DFT results

Sr2Cu3O4Cl2 [I4/mmm], gap: own by r²SCAN, with independent particles -> thickness for an optical density of 3 at 193 nm 182 nm, film's refractive index n at 193 nm 1.97, film's extinction coefficient k at 193 nm 0.58
Au, gap: HSE06 by r²SCAN, with independent particles -> thickness for an optical density of 3 at 193 nm 91 nm, film's refractive index n at 193 nm 1.74, film's extinction coefficient k at 193 nm 1.17